Within PET-OMAD-S (machine-learned potential), TaMo4CN4 (space group P-6m2, no. 187) (remark: without LO-TO splitting) is found to have a maximum zone-center phonon frequency (no LO-TO splitting) of 649 1/cm.
A15 Ti3Ir (space group Pm-3n) was studied in DFT (r2SCAN) (remark: without LO-TO splitting), where its maximum zone-center phonon frequency (no LO-TO splitting) equals 323 1/cm.
Within DFT (PBE), In3Ga3P5As (space group P3m1, no. 156) (remark: without LO-TO splitting) is found to have a maximum zone-center phonon frequency (no LO-TO splitting) of 355 1/cm.
Within PET-OMat-S (machine-learned potential), TiBiCo2O6 (space group R3, no. 146) (remark: without LO-TO splitting) is found to have a maximum zone-center phonon frequency (no LO-TO splitting) of 616 1/cm.
TiMo (space group Cmmm) (+2.4% shear strain between [100] and [010]) was studied in DFT (PBEsol) (remark: without LO-TO splitting), where its maximum zone-center phonon frequency (no LO-TO splitting) equals 238 1/cm.
Within DFT (PBE), Y2SeTe2 (space group P-6m2) (remark: without LO-TO splitting) is found to have a maximum zone-center phonon frequency (no LO-TO splitting) of 246 1/cm.
Ca2OsH6 (space group Fm-3m, no. 225) (under biaxial strain of +1% in the (110) plane) was studied in MACE-MPA-0 (machine-learned potential) (remark: without LO-TO splitting), where its maximum zone-center phonon frequency (no LO-TO splitting) equals 1906 1/cm.
Within DFT (PBEsol), BaZnF4 (space group Cmc21, no. 36) (under uniaxial strain of +1% in the [100] direction, other dimensions fixed) (remark: without LO-TO splitting) is found to have a maximum zone-center phonon frequency (no LO-TO splitting) of 465 1/cm.